DFT results

Compound, Symmetry, Method, Result
Sc5PtIn4, P4/mmm, r²SCAN, mean Bader charge (Sc) 1.37 e; mean Bader charge (Pt) -1.92 e; mean Bader charge (In) -1.24 e
Pt4PrB, "P6/mmm, #191", r²SCAN, mean Bader charge (Pr) 1.78 e; mean Bader charge (Pt) -0.52 e; mean Bader charge (B) 0.31 e
BaSrZnS3, Pnma, r2SCAN+rVV10, mean Bader charge (Ba) 1.47 e; mean Bader charge (Sr) 1.54 e; mean Bader charge (Zn) 0.87 e; mean Bader charge (S) -1.30 e
Ga3AuPd4La2, "P-4m2, #115", r²SCAN, mean Bader charge (La) 1.63 e; mean Bader charge (Pd) -0.79 e; mean Bader charge (Au) -0.68 e; mean Bader charge (Ga) 0.19 e
C12H22CdN4O14, "P-1, #2", r2SCAN+rVV10, mean Bader charge (N) -1.32 e; mean Bader charge (H) 0.47 e; mean Bader charge (Cd) 1.38 e; mean Bader charge (C) 0.91 e; mean Bader charge (O) -1.25 e
ZnAu4Y5, "P4/mmm, #123", r²SCAN, mean Bader charge (Y) 1.69 e; mean Bader charge (Au) -1.76 e; mean Bader charge (Zn) -1.37 e
RhSc2Y2, "C2/c, #15", r²SCAN, mean Bader charge (Y) 0.95 e; mean Bader charge (Sc) 0.74 e; mean Bader charge (Rh) -3.01 e
Sr2Ni3RhSb4, P-4m2, r²SCAN, mean Bader charge (Sr) 1.40 e; mean Bader charge (Ni) -0.34 e; mean Bader charge (Rh) -0.72 e; mean Bader charge (Sb) -0.26 e